Crystal  Case  Functional  Remark  Oxygen K-edge absorption threshold shift ΔE relative to the same atom in the absence of the defect [eV]  O K-edge absorption centroid shift relative to the same atom without the defect [eV]
amorphous In-Ga-Zn oxide (In:Ga:Zn = 2:1:1)  O atom (of a hydroxyl; neighbours Ga at 2.12 Å (which has 6 O), In at 2.18 Å (6 O), In at 2.33 Å (6 O); H at 0.978 Å; 0.98 Å from the defect) at interstitial H (charge +1; as a hydroxyl; nearest metals In at 2.6 Å, In at 2.8 Å, Ga at 2.8 Å, In at 2.9 Å and Ga at 3.1 Å)  LAK with a full core hole on r²SCAN geometries  such values missed their lab check; a learned potential made the glass  2.28  0.81
amorphous InGaZnO4  O atom (neighbours Ga at 1.85 Å (which has 4 O), Ga at 1.86 Å (4 O), Zn at 2.00 Å (4 O); 2.83 Å from the defect) at an O vacancy (charge +2; the missing O was bonded to 1 In and 2 Ga; nearest metals In at 2.1 Å, Ga at 2.6 Å, Ga at 2.7 Å, Ga at 2.8 Å and Zn at 3.0 Å)  LAK with a full core hole on r²SCAN geometries  such values missed their lab check; a learned potential made the glass; includes a lasting rearrangement of the glass  -0.47  -0.16
amorphous InGaZnO_x (In/Ga/Zn molar ratio 5/1/3)  O atom (neighbours In at 2.08 Å (which has 5 O), In at 2.16 Å (6 O), In at 2.19 Å (5 O), In at 2.33 Å (6 O); 2.54 Å from the defect) at an O vacancy (charge 0; the missing O was bonded to 3 In and 1 Zn; nearest metals Zn at 1.6 Å, In at 2.0 Å, In at 2.2 Å, In at 2.4 Å and In at 3.6 Å)  r²SCAN with half a core hole  such values missed their lab check; a learned potential made the glass; it may ionize in a larger cell  -0.42  -0.27
amorphous InGaZnO_x (In/Ga/Zn molar ratio 1/1/4)  O atom (neighbours Zn at 1.93 Å (which has 4 O), Zn at 1.95 Å (4 O), Zn at 1.99 Å (4 O), Zn at 2.03 Å (3 O); 2.96 Å from the defect) at an O vacancy (charge 0; the missing O was bonded to 1 In, 1 Ga and 1 Zn; nearest metals In at 1.1 Å, Zn at 1.8 Å, Ga at 2.9 Å, Zn at 3.1 Å and Zn at 3.3 Å)  r²SCAN with half a core hole  such values missed their lab check; a learned potential made the glass  -0.38  -0.11
amorphous indium zinc oxide with an atomic In:Zn ratio of 1:1  O atom (neighbours Zn at 1.90 Å (which has 4 O), Zn at 1.96 Å (4 O), In at 2.18 Å (5 O), In at 2.44 Å (6 O); 1.56 Å from the defect) at an O vacancy (charge +2; the missing O was bonded to 3 In and 2 Zn; nearest metals In at 2.0 Å, In at 2.4 Å, Zn at 2.5 Å, Zn at 2.7 Å and In at 2.7 Å)  r²SCAN with a full core hole  such values missed their lab check; a learned potential made the glass  -0.48  -0.07
amorphous In-Ga-Zn oxide (In:Ga:Zn = 5:1:6)  O atom (neighbours Zn at 1.91 Å (which has 4 O), In at 2.15 Å (5 O), In at 2.35 Å (6 O), In at 2.43 Å (6 O); 2.79 Å from the defect) at an O vacancy (charge +2; the missing O was bonded to 2 In and 2 Zn; nearest metals Zn at 1.9 Å, In at 2.2 Å, In at 2.3 Å, Zn at 2.6 Å and Ga at 3.2 Å)  r²SCAN with a full core hole  such values missed their lab check; a learned potential made the glass  -0.45  -0.11
amorphous indium gallium oxide with an atomic In:Ga ratio of 1:1  O atom (neighbours Ga at 1.87 Å (which has 4 O), In at 2.04 Å (4 O), In at 2.20 Å (4 O); 2.53 Å from the defect) at an O vacancy (charge 0; the missing O was bonded to 3 In; nearest metals In at 1.8 Å, In at 2.0 Å, In at 2.0 Å, Ga at 3.2 Å and In at 3.6 Å)  r²SCAN with a full core hole  such values missed their lab check; a learned potential made the glass  -0.19  -0.06
amorphous In2O3  O atom (neighbours In at 2.07 Å (which has 4 O), In at 2.11 Å (5 O), In at 2.16 Å (6 O); 2.58 Å from the defect) at an O vacancy (charge 0; the missing O was bonded to 3 In; nearest metals In at 1.7 Å, In at 2.1 Å, In at 2.3 Å, In at 3.3 Å and In at 4.0 Å)  r²SCAN with half a core hole  such values missed their lab check; a learned potential made the glass; the structure isn't a minimum in HSE06; it may ionize in a larger cell  -0.22  -0.31
amorphous indium zinc oxide with an atomic In:Zn ratio of 1:3  O atom (of a hydroxyl; neighbours Zn at 1.98 Å (which has 4 O), Zn at 2.05 Å (4 O), Zn at 2.21 Å (4 O); H at 0.969 Å; 0.97 Å from the defect) at interstitial H (charge +1; as a hydroxyl; nearest metals Zn at 2.4 Å, Zn at 2.4 Å, Zn at 2.5 Å, Zn at 2.9 Å and Zn at 2.9 Å)  r²SCAN with a full core hole  such values missed their lab check; a learned potential made the glass  1.84  0.44
amorphous In-Ga-Zn oxide (In:Ga:Zn = 1:1:2)  O atom (neighbours Ga at 1.87 Å (which has 4 O), Zn at 1.96 Å (4 O), Zn at 1.99 Å (4 O), Zn at 2.12 Å (4 O); 3.94 Å from the defect) at an O vacancy (charge +2; the missing O was bonded to 2 In and 2 Zn; nearest metals In at 2.0 Å, Zn at 2.4 Å, In at 2.5 Å, Zn at 3.2 Å and Zn at 3.3 Å)  LAK with a full core hole on r²SCAN geometries  such values missed their lab check; a learned potential made the glass; includes a lasting rearrangement of the glass  0.27  -0.21
amorphous InGaZnO_x (In/Ga/Zn molar ratio 3/1/1)  O atom (of a hydroxyl; neighbours Zn at 1.99 Å (which has 4 O), In at 2.13 Å (5 O), Zn at 2.41 Å (5 O); H at 1.000 Å; 1.0 Å from the defect) at interstitial H (charge +1; as a hydroxyl; nearest metals Zn at 2.4 Å, Zn at 2.4 Å, In at 2.6 Å, Zn at 2.8 Å and Zn at 2.9 Å)  LAK with a full core hole on r²SCAN geometries  such values missed their lab check; a learned potential made the glass  1.80  1.11
amorphous InGaZnO_x (In/Ga/Zn molar ratio 1/2/1)  O atom (of a hydroxyl; neighbours Zn at 1.92 Å (which has 4 O), Zn at 1.99 Å (5 O); H at 0.964 Å; 0.96 Å from the defect) at interstitial H (charge +1; as a hydroxyl; nearest metals Zn at 2.4 Å, Zn at 2.5 Å, Zn at 2.7 Å, Ga at 3.1 Å and Ga at 3.1 Å)  LAK with a full core hole on r²SCAN geometries  such values missed their lab check; a learned potential made the glass  0.89  0.59
amorphous InGaZnO_x (In/Ga/Zn molar ratio 1/3/6)  O atom (neighbours Zn at 1.97 Å (which has 4 O), Zn at 2.00 Å (4 O), In at 2.03 Å (5 O); 2.81 Å from the defect) at an O vacancy (charge 0; the missing O was bonded to 1 In, 2 Ga and 1 Zn; nearest metals Ga at 1.6 Å, Ga at 1.7 Å, Zn at 1.8 Å, In at 2.8 Å and Ga at 3.2 Å)  r²SCAN with half a core hole  such values missed their lab check; a learned potential made the glass  -0.37  -0.34
amorphous InGaZnO_x (In/Ga/Zn molar ratio 4/2/3)  O atom (of a hydroxyl; neighbours Zn at 1.98 Å (which has 4 O), Zn at 2.05 Å (4 O), Zn at 2.06 Å (4 O); H at 0.989 Å; 0.99 Å from the defect) at interstitial H (charge +1; as a hydroxyl; nearest metals Zn at 2.3 Å, Zn at 2.4 Å, Zn at 2.8 Å, In at 2.9 Å and Zn at 2.9 Å)  r²SCAN with a full core hole  such values missed their lab check; a learned potential made the glass  1.50  0.74
amorphous indium gallium oxide with an atomic In:Ga ratio of 3:1  O atom (of a hydroxyl; neighbours In at 2.13 Å (which has 6 O), In at 2.27 Å (6 O), In at 2.30 Å (6 O); H at 1.003 Å; 1.0 Å from the defect) at interstitial H (charge +1; as a hydroxyl; nearest metals In at 2.5 Å, In at 2.7 Å, In at 2.7 Å, In at 2.9 Å and In at 3.0 Å)  LAK with a full core hole on r²SCAN geometries  such values missed their lab check; a learned potential made the glass; includes a lasting rearrangement of the glass  2.25  1.22
amorphous InGaZnO_x (In/Ga/Zn molar ratio 2/1/2)  O atom (of a hydroxyl; neighbours Ga at 1.88 Å (which has 4 O), Zn at 2.03 Å (4 O), Zn at 2.14 Å (6 O); H at 1.020 Å; 1.02 Å from the defect) at interstitial H (charge +1; as a hydroxyl; nearest metals Ga at 2.3 Å, Ga at 2.3 Å, Zn at 2.7 Å, In at 2.8 Å and Zn at 3.0 Å)  r²SCAN with half a core hole  such values missed their lab check; a learned potential made the glass  1.30  1.46